Calculated properties

We ran r²SCAN on S substituting for O (next to 2 Ta) in NaBa3Ta2O9 (P-3m1) (1 in 18) (remark: doubtful) and found that its substitutional energy is 2.75 eV.
When an ultrathin sheet of Hf3S3Se2Te is calculated with HSE06 (remark: doubtful), the electron affinity (EA) is 4.72 eV.
When the point defect Sc_Zr in cubic Laves phase ZrMo2 (1 in 8) is calculated with r²SCAN, the substitutional energy is 0.41 eV.
When the point defect Si_P (next to 4 Al) in InGaAl2P4 (No. 17) (1 in 16) is calculated with PBEsol, the substitutional energy is 2.45 eV.
When the point defect Cd_Ni in FePt2Ni (No. 123) (1 in 8) is calculated with r²SCAN (remark: doubtful), the net magnetic moment of the simulation cell (spin only) is 40.21 μB.
When Sb substituting for Bi in Au4In7Bi (P-43m) (1 in 4) is calculated with r²SCAN (remark: doubtful), the density of states N(E) averaged over approximately EF ± 0.4 eV is 0.290 states/eV per atom.
When the point defect V_Cs[0] in CsAgZrF6 (No. 149) (54-atom cell) is calculated with r²SCAN, the average outward breathing displacement of the defect's nearest neighbours is 0.208 Å and the greatest distance moved by any host atom is 0.254 Å.
We ran SOGGA on a (010) film of BaIr2Sn2 (about 12 Å thick (on the ordered crystal's own axes), with Pb for the outermost Sn) and found that its density of states N(E) averaged over approximately EF ± 0.2 eV is 0.605 states/eV per atom.